formula, symmetry, case, method, result
NbCuNi6, Cmmm, -, MS0, "electronic DOS in a window of about ±0.4 eV centered on the Fermi energy 1.174 states/eV per atom; energy of mixing ΔE_mix (reference states: NbNi3 and CuNi3, both in space group I4/mmm) 89.09 meV per atom"
Sc3RhZn2, P4/mmm, -, WC, electronic DOS in a window of about ±0.4 eV centered on the Fermi energy 0.720 states/eV per atom
Ni2Ta4S11O, Cm, -, DFT (r2SCAN), electronic DOS in a window of about ±0.4 eV centered on the Fermi energy 0.409 states/eV per atom; largest normal-mode wavenumber at the simulation cell's Brillouin-zone center 695.5 cm-1
Ta8ZrNb, P-1, -, DFT (r2SCAN), "electronic DOS in a window of about ±0.4 eV centered on the Fermi energy 1.351 states/eV per atom; largest normal-mode wavenumber at the simulation cell's Brillouin-zone center 172.8 cm-1; energy of mixing ΔE_mix (reference states: Ta4Nb and Ta4Zr, both in space group I4/m) 15.01 meV per atom"
Ni6Ga4AlIn, I4/mmm, -, DFT-PBEsol, electronic DOS in a window of about ±0.4 eV centered on the Fermi energy 0.439 states/eV per atom
TaB2F8, C2/m, -, TASK, electronic DOS in a window of about ±0.4 eV centered on the Fermi energy 0.329 states/eV per atom
Zr4SnGe, Imma, -, GAM, electronic DOS in a window of about ±0.4 eV centered on the Fermi energy 0.771 states/eV per atom
Sr3CaNi4C4, I-42m, -, DFT (r2SCAN), "electronic DOS in a window of about ±0.4 eV centered on the Fermi energy 0.418 states/eV per atom; largest normal-mode wavenumber at the simulation cell's Brillouin-zone center 774.5 cm-1; energy of mixing ΔE_mix (reference states: CaNiC and SrNiC, both in space group P42/mmc) 5.421 meV per atom"
Nb5Zn, Cmmm, -, OFR2, electronic DOS in a window of about ±0.4 eV centered on the Fermi energy 1.001 states/eV per atom
Ga5AlPSb5, P3m1, using the Ga5AlPAs5 cell parameters, rev-vdW-DF2, electronic DOS in a window of about ±0.4 eV centered on the Fermi energy 0.069 states/eV per atom
Nb3In, P4/mmm, -, HISS, electronic DOS in a window of about ±0.4 eV centered on the Fermi energy 0.437 states/eV per atom
YZn2Ga2, Fmmm, -, OFR2, electronic DOS in a window of about ±0.4 eV centered on the Fermi energy 0.246 states/eV per atom
Zr2TaRu6Zn3, Cmmm, -, r2SCAN+SOC, electronic DOS in a window of about ±0.4 eV centered on the Fermi energy 0.773 states/eV per atom
Rh2Ni2Mg3In, Fmmm, -, hybrid DFT (HSE06), "electronic DOS in a window of about ±0.4 eV centered on the Fermi energy 0.184 states/eV per atom; Voigt–Reuss–Hill shear modulus 72.07 GPa; isotropic Young's modulus in the Voigt–Reuss–Hill (VRH) scheme 181.4 GPa; largest normal-mode wavenumber at the simulation cell's Brillouin-zone center 336.0 cm-1; energy of mixing ΔE_mix (reference states: RhNiMg2 and RhNiIn2, both in space group P4/mmm) -68.97 meV per atom; ν_H 0.258"
Zr3PdAu5Al3, Imm2, -, HSE03, electronic DOS in a window of about ±0.4 eV centered on the Fermi energy 0.254 states/eV per atom
SrCaPtAg, C2, -, hybrid DFT (HSE06), electronic DOS in a window of about ±0.4 eV centered on the Fermi energy 0.356 states/eV per atom
ScTiP, P4/nmm, -, DFT-PBEsol, electronic DOS in a window of about ±0.4 eV centered on the Fermi energy 0.802 states/eV per atom
ZrTi2N3, P-6m2, -, r2SCAN+SOC, electronic DOS in a window of about ±0.4 eV centered on the Fermi energy 0.339 states/eV per atom
CrMoPt4, P4/mmm, -, PBEsol+SOC, electronic DOS in a window of about ±0.4 eV centered on the Fermi energy 0.875 states/eV per atom
AgCuTl2Se4, I-42m, -, DFT-PBEsol, electronic DOS in a window of about ±0.4 eV centered on the Fermi energy 0.219 states/eV per atom; Voigt–Reuss–Hill shear modulus 15.21 GPa; isotropic Young's modulus in the Voigt–Reuss–Hill (VRH) scheme 41.63 GPa; elastic stiffness coefficient c11 66.19 GPa; elastic stiffness coefficient c12 47.87 GPa; elastic stiffness coefficient c13 46.97 GPa
Hf3ScTi4As4, I4mm, -, r2SCAN+SOC, electronic DOS in a window of about ±0.4 eV centered on the Fermi energy 0.523 states/eV per atom
BaSrZn2In2, Cm, -, DFT-PBEsol, "electronic DOS in a window of about ±0.4 eV centered on the Fermi energy 0.593 states/eV per atom; largest normal-mode wavenumber at the simulation cell's Brillouin-zone center 149.4 cm-1; energy of mixing ΔE_mix (reference states: BaZnIn and SrZnIn, both in space group C2/m) 8.099 meV per atom"
W2OF8, C2/m, (001)-plane biaxial strain: +2.4%, rVV10, electronic DOS in a window of about ±0.4 eV centered on the Fermi energy 0.491 states/eV per atom; energy difference ΔE with respect to the unstrained lattice 1.175 meV per atom; mean in-plane stress (negative in compression) 0.479 GPa
Sn2TeS2, C2/m, -, rev-vdW-DF2, electronic DOS in a window of about ±0.4 eV centered on the Fermi energy 0.425 states/eV per atom